## first intermediate in the aqueous cleavage of the Si-F bond of Si(OH)3-F by water, 4 further explicit waters, in pure water, associative path; at this point: adduct
B3LYP-D4/C-PCM results
r(Si–F_leaving): 1.713 Å

## exit-channel complex of the gas-phase HfF₄ + SiCl(CH₃)₃ → HfClF₃ + SiF(CH₃)₃ ligand exchange, singlet state
ωB97X-D3(BJ) results
silicon–fluorine distance for the bond that the reaction forms: 1.68 Å
MBO(Si–F) for the bond formed during the reaction: 0.77